Calculated properties

formula & symmetry & theory & result \\
\hline
CaBa₅ & C2/m, #12 & r2SCAN & bulk modulus 9 GPa \\
AgPd₂Mg₈ & C2/m, #12 & r2SCAN & permittivity at 633 nm (ε1) -13; permittivity at 633 nm (ε2) 22 \\
Sc3TaMn8 & P1 & r2SCAN & mean Bader charge (Sc) 1.45 e; mean Bader charge (Ta) 0.27 e; mean Bader charge (Mn) -0.58 e \\
Nb6FeRu5 & C2/m & r2SCAN & field gradient Vzz (Fe) -1.31 ×10²¹ V/m²; field gradient's asymmetry (Fe) 0.90 \\
RbNa3Ag2As2 & Pm & r2SCAN+rVV10 shifted to the HSE06 gap & refractive index at long wavelengths 2.91; electronic permittivity 8.46; refractive index at 589 nm 3.52; birefringence at long wavelengths 0.656; birefringence at 589 nm 0.841; onset of direct absorption at 1 per μm 1.59 eV \\
CoMgF₆ & R3̄, #148 & r2SCAN+U & Curie Weiss temperature -2.3 K \\
ZnH₂F₁₄As₂ & P1̄, #2 & r2SCAN+rVV10 & energy above hull 6 meV/atom; cohesive energy 3.53 eV/atom; density 3.62 g/cm³ \\
CrMn₂Te₄ & Imma, #74 & r2SCAN+rVV10 & mean Bader charge (Mn) 0.96 e; mean Bader charge (Cr) 0.98 e; mean Bader charge (Te) -0.73 e \\
VTiI₆ & P3̄1m, #162 & r2SCAN+U+rVV10 & mean electron effective mass 2.60 electron masses \\
AuPt₂B & R3̄m, #166 & r2SCAN & states at the Fermi level 0.20 per eV per atom \\
MnRuIr6 & P-6m2 & r2SCAN & mean Bader basin volume (Mn) 9.0 Å³; mean Bader basin volume (Ru) 12.4 Å³; mean Bader basin volume (Ir) 15.1 Å³ \\
Ca4IrBi & C2/c & r2SCAN & density 5.05 g/cm³ \\
TiMnBa₂S₆ & R3̄m, #166 & r2SCAN & nearest neighbours (Mn–S) 2.35 Å; nearest neighbours (Ti–S) 2.41 Å; nearest neighbours (Ba–S) 3.32 Å \\
RbBCl₃ & Pnnm, #58 & r2SCAN+rVV10 shifted to the HSE06 gap & refractive index at long wavelengths 1.70; electronic permittivity 2.88; refractive index at 589 nm 1.72; birefringence at long wavelengths 0.052; birefringence at 589 nm 0.055; Abbe number 52 \\
CaGaSn & P3m1 & r2SCAN & wavelength (dip in reflectance) 490 nm; reflectance (dip in reflectance) 38 % \\
C₁₄H₁₀N₄O₆Zn & P1̄, #2 & r2SCAN+rVV10 & electron mass (at 10° from a) 1.0 m_e; electron mass (at 16° from the normal to the ab plane) 3.6 m_e; electron mass (at 10° from the normal to the ac plane) 4.2 m_e \\
Fe₃PaB & Pm3̄m, #221 & r2SCAN & calculated band gap with spin-orbit coupling 0.00 eV \\
In₂Pd₈Se & Immm, #71 & r2SCAN & colour CIELAB (L*) 80; colour CIELAB (a*) 0.00; colour CIELAB (b*) 5; colour CIELAB (C*) 5 \\
C20H24CoN14O4 & P-1 & r2SCAN+rVV10 & elastic constant (C44) 4.7 GPa; elastic constant (C55) 23.0 GPa; elastic constant (C66) 4.0 GPa; elastic constant (C14) 2.1 GPa; elastic constant (C15) 9.7 GPa; elastic constant (C16) -1.6 GPa \\
Ga₂NiLa & R3̄m, #166 & r2SCAN & quadrupole coupling size (Ga) 11.0 MHz; highest NQR line (Ga) 5.49 MHz \\
GaMnSc₂C & P4/mmm, #123 & r2SCAN & shear modulus 86.2 GPa; Young's modulus 205 GPa; Poisson ratio 0.19; density 4.74 g/cm³; hydrostatic bulk modulus 109 GPa; universal anisotropy index 0.23 \\
Ga₆NbSc₅ & C2/m, #12 & r2SCAN & states at the Fermi level per eV per atom of its element (Sc 3d) 0.74; states at the Fermi level per eV per atom of its element (Nb 4d) 1.26; states at the Fermi level per eV per atom of its element (Ga 4s) 0.031; states at the Fermi level per eV per atom of its element (Ga 4p) 0.22 \\
LiV₃O₁₃P₃ & P2₁/m, #11 & r2SCAN+U & mean Bader basin volume (Li) 3.9 Å³; mean Bader basin volume (V) 8.0 Å³; mean Bader basin volume (P) 2.8 Å³; mean Bader basin volume (O) 15.3 Å³ \\
NpNiErO₆ & P3̄1c, #163 & r2SCAN+U & nearest neighbours (Np–O) 2.02 Å; nearest neighbours (Ni–O) 2.06 Å; nearest neighbours (Er–O) 2.25 Å \\
CrZnCsSe₃ & P2₁/m, #11 & r2SCAN+rVV10 & formation energy -1.02 eV per atom \\
Zn₅Ni₄Co & P4/mmm, #123 & r2SCAN & log moment slope with log volume 0.93; hydrostatic bulk modulus 163 GPa \\
CuTi3Sn2(PO4)6 & P1 & r2SCAN+U & mean electron effective mass 16.00 electron masses \\
Ni₃ScCa₂As₄ & P4̄m2, #115 & r2SCAN & states at the Fermi level 0.42 per eV per atom \\
AuCa₂Si & R3m, #160 & r2SCAN+rVV10 & bulk modulus 32 GPa \\
Ca5Bi3F & I4/mcm & r2SCAN+rVV10 & mean Bader charge (Ca) 1.40 e; mean Bader charge (Bi) -2.04 e; mean Bader charge (F) -0.91 e \\
TiNbCr4 & F-43m & r2SCAN & permittivity at 633 nm (ε1) -0.56; permittivity at 633 nm (ε2) 54 \\
Mn₉Hf₂Sc & P1, #1 & r2SCAN & bulk modulus 70 GPa \\